DFT results

compound & method & electron barrier from the lower sheet into the upper [eV] \\
\hline
PtSe₂/GaTe heterobilayer & r2SCAN+rVV10 with HSE06 band edges & -0.508 \\
WTeSe on PtS2 & r2SCAN+rVV10 with HSE06 band edges & 0.337 \\